clean (110) surface of tungsten, surface W atom (bonded to H and 10 W; level with the adsorbate-free surface's top heavy atom; one of 4 alike) beside reacted H2S (split into S (on W) and 2 × H (on W)), at a coverage of 0.88/nm² by r2SCAN on r2SCAN+rVV10 geometries (remark: other products may be lower) => Bader charge on W in the ground state 0.13 e, Bader charge of W with the core hole (hole charge included) -0.45 e, difference between the highest and lowest initial-state W 4f7/2 shifts of like atoms 0.05 eV